First-principles data

[the Boltzmann equation for a metal (r2SCAN, scaled by Ziman's formula, with PBEsol's spin-orbit correction)] Y2BiTe2 (space group P4/nmm), spin-orbit: if heavy: phonon-limited resistivity at 77 K by Ziman's formula in r2SCAN, with any correction for spin-orbit coupling = 5.62 μΩ cm